Computed values

1. 3C-silicon carbide, carbon-site lithium (LiC), charge +3, Li relaxed off the site, like an interstitial beside a vacancy, no free-carrier scattering: PBEsol (partly with r2SCAN force constants) + T-matrix and Boltzmann transport (remark: the same calculation in r2SCAN missed its lab check on dopants that give free carriers; the defect's scattering is probably a little low; may not be converged in the phonon mesh; from a small supercell, whose images affect the defect strongly) defect density threshold for 10% suppression of κ_ph at T = 300 K 2.4e+18 cm⁻³, defect density threshold for 50% suppression of κ_ph at T = 300 K 5e+19 cm⁻³